[CCSD(T)//ωB97X-D3(BJ)] gas-phase dissociative ionization e⁻ + BMe2(dmae) → BMe2 + dmae⁺ (rearranged) + 2 e⁻, dmae: 2-dimethylaminoethoxo (remark: not checked against measurements): thermochemical threshold Eth(0 K) = 10.70 eV
[PBE0-D3(BJ)//ωB97X-D3(BJ)] gas-phase dissociative electron attachment e⁻ + Pt(CO)3(PMe3) → Pt(CO)3⁻ + PMe3 (remark: not checked against measurements): thermochemical threshold Eth(0 K) = -0.09 eV
[CCSD(T)//ωB97X-D3(BJ)] gas-phase dissociative electron attachment e⁻ + SbH2(NEt2) → SbH2⁻ + NEt2 (remark: not checked against measurements): thermochemical threshold Eth(0 K) = 0.70 eV
[ωB97M-V//ωB97X-D3(BJ)] gas-phase dissociative ionization e⁻ + SbCl3(SMe2) → SbCl2(SMe2) + Cl⁺ + 2 e⁻ (remark: not checked against measurements): thermochemical threshold Eth(0 K) = 16.39 eV
[r²SCAN-D4//ωB97X-D3(BJ)] gas-phase dissociative ionization e⁻ + CoCp(NMe3) → CoCp⁺ + NMe3 + 2 e⁻ (remark: not checked against measurements): thermochemical threshold Eth(0 K) = 8.30 eV
[CCSD(T)//ωB97X-D3(BJ)] gas-phase dissociative ionization e⁻ + CrO2H(NMe2) → CrO2(NMe2) + H⁺ + 2 e⁻ (remark: not checked against measurements; some of this molecule's thresholds have a large triples correction; spin-contaminated): thermochemical threshold Eth(0 K) = 16.30 eV
[PBE0-D3(BJ)//ωB97X-D3(BJ)] gas-phase dissociative ionization e⁻ + WCl5(OtBu) → WCl4(OtBu) + Cl⁺ + 2 e⁻ (remark: not checked against measurements): thermochemical threshold Eth(0 K) = 15.32 eV
[CCSD(T)//ωB97X-D3(BJ)] gas-phase ion-pair formation e⁻ + Ir(acac) → Ir⁺ + acac⁻ + e⁻, acac: acetylacetonato (remark: not checked against measurements; some of this molecule's thresholds have a large triples correction; includes a large, rough spin-orbit shift; a ground state's spin is unsure): thermochemical threshold Eth(0 K) = 9.22 eV